DFT results

PBE+D3(BJ) gives TaSnTe₄ in P2/m, #10 a V/N of 29.2 Å³/atom.